{"formula": "Ti3NbN4", "sg": "P4/mmm", "case": "+1.2% uniaxial strain along [110]", "xc": "PBE", "remark": "doubtful", "strain energy [meV/atom]": 2.282}
{"formula": "HfSnO4", "sg": "P2/c", "case": "-2.4% biaxial strain parallel to (010)", "xc": "SevenNet-l3i5 (machine-learned potential)", "strain energy [meV/atom]": 8.902, "mean in-plane stress σ∥ (positive = tensile) [GPa]": -4.213}